DFT results

Crystal & Space group & Case & Method & Remark & Result & lab value \\
\hline
MnRh & Pm-3m & +2.4% biaxial strain in the (110) plane & SCAN+rVV10 & - & D(E) averaged from about 0.2 eV below to about 0.2 eV above EF 0.861 states/eV per atom; mean Fermi speed 3.899 10⁵ m/s; degree of spin polarisation around EF 66.27 %; maximum local spin moment 3.750 μB; strain-induced change in total energy 18.89 meV atom⁻¹; average in-plane normal stress (+ tensile, − compressive) 7.962 GPa & unstrained MnRh (tetragonal CuAu (L1_0) type, P4/mmm): ordered moment = 2.3 μB (for Mn, 77 K, neutron diffraction) \\
Al2B3N5 & No. 160 & - & DFT (LDA) & - & volume per atom 7.5 Å³/atom & - \\
PtTe & Cmcm & - & DFT-r2SCAN & - & computed Eg 0.00 eV & PtTe (orthorhombic): band gap = 0 eV (a metal, no gap) \\
CaRu2SiP & No. 107 & - & revTPSS & - & D(E) averaged from about 0.2 eV below to about 0.2 eV above EF 0.535 states/eV per atom & - \\
Ta3Mo2Rh & No. 123 & - & DFT-r2SCAN & - & lattice parameter along the a axis 3.216 angstrom; c-axis length 9.529 angstrom; calculated density 14.11 g/cc; mean nearest-neighbour (NN) spacing 2.754 angstrom; average distance from Ta to its 14 nearest neighbors 2.958 angstrom & - \\
TaCo2Al & Fm-3m & -2.25% biaxial strain in the (001) plane, other dimensions held & DFT-r2SCAN & without LO-TO splitting & maximum zone-center phonon frequency (no LO-TO splitting) 356 cm^-1 & - \\
Mn2Ge & No. 194 & - & OFR2 & - & D(E) averaged from about 0.2 eV below to about 0.2 eV above EF 0.733 states/eV per atom; degree of spin polarisation around EF -12.81 %; maximum local spin moment 2.649 μB & - \\
TiSi3C4 & P3m1 & at 5 GPa & PET-OMAD-S (machine-learned potential) & - & κl,avg (300 K) 138.5 W/(m·K); phonon thermal conductivity perpendicular to the c-axis at 300 K 177.4 W/(m·K); c-axis phonon thermal conductivity κph at T = 300 K 60.51 W/(m·K); mean κ_lat of the monoisotopic crystal at T = 300 K 156.7 W/(m·K) & - \\
hexagonal Pd2Ge & No. 189 & +1% biaxial strain in the (0001) plane & HISS & - & D(E) averaged from about 0.2 eV below to about 0.2 eV above EF 0.174 states/eV per atom; strain-induced change in total energy 1.657 meV atom⁻¹; average in-plane normal stress (+ tensile, − compressive) 1.620 GPa & - \\
BaInGa3 & No. 119 & +2% biaxial strain in the (001) plane & r2SCAN-L & - & D(E) averaged from about 0.2 eV below to about 0.2 eV above EF 0.287 states/eV per atom; strain-induced change in total energy 4.250 meV atom⁻¹; average in-plane normal stress (+ tensile, − compressive) 1.347 GPa & - \\
Rb2WO2F4 & No. 12 & - & DFT-PBEsol & without LO-TO splitting & maximum zone-center phonon frequency (no LO-TO splitting) 850 cm^-1 & - \\
Ca3Sn2O7 & No. 65 & - & DFT-PBEsol & - & volume per atom 13.5 Å³/atom & - \\